First-principles data

| crystal | space group | system | theory | remark | result |
|---|---|---|---|---|---|
| SiC (carborundum) | No. 216 | interstitial lithium at a coherent (111) twin boundary, a rotation twin, charge +1 | HSE06 on r2SCAN geometries | not checked against measurements | minimum segregation energy over sites in the planar fault, for the side of the polar fault on which the defect has the lower energy, negative if bound to the fault 0.122 eV; dopant segregation energy at the most favorable site near the fault, taken from the side of the polar fault with the lower dopant energy, negative values meaning segregation is favored 0.006 eV |
| amorphous In-Ga-Zn-O (In:Ga:Zn = 1:2:1) | - | O atom (neighbours Zn at 1.98 Å (which has 5 O), Ga at 2.01 Å (5 O), In at 2.18 Å (5 O), In at 2.25 Å (5 O); 2.79 Å from the defect) at an O vacancy (charge +2; the missing O was bonded to 3 In; nearest metals In at 2.3 Å, In at 2.5 Å, In at 2.7 Å, Ga at 3.3 Å and Ga at 3.9 Å), 1 eV broadening, energy scale calibrated to ZnO's measured peak | r2SCAN with a full core hole | not checked against measurements; a learned potential made the glass | peak absorption cross section at the oxygen K edge (1st peak out of 5) 0.90 Mb; σ_abs at O K-edge peak 2 of 5 0.86 Mb; photoabsorption cross-section σ at the 3rd of 5 O K-edge peaks 0.57 Mb; maximum cross-section of the 4th of 5 peaks in the O K-edge absorption spectrum 0.58 Mb; maximum cross-section of the 5th of 5 peaks in the O K-edge absorption spectrum 0.46 Mb |